Calculated properties

| Formula | Theory | VBO (film − the substrate) [eV] | CBO (film − the substrate) [eV] |
|---|---|---|---|
| Ba4Ta2O9 (0001)/SrBiO3 (011) heterostructure | r2SCAN+rVV10 with HSE06 band edges | -1.65 | 2.86 |
| Sr2TiO4 (001)/InP (100) heterostructure | r2SCAN+rVV10 with HSE06 band edges | -2.32 | -0.166 |